compound, space group, system, method, remark, maximum zone-center phonon frequency (no LO-TO splitting) [cm^-1]
fct iron platinum, -, "uniaxial strain ∥ [100]: +3%, transverse dimensions constant", MEAM (force field), without LO-TO splitting, 214
Cu2 Li1 Y3, P4/mmm, -, PET-MAD-S 1.6 (machine-learned potential), without LO-TO splitting, 330
Cs1 F6 K1 Zr1, P312, -3% biaxial strain parallel to (10-10), r²SCAN, without LO-TO splitting, 569
L12 titanium trialuminide, Pm-3m, +0.5% [110] uniaxial strain, vdW-DF3-opt1, without LO-TO splitting, 347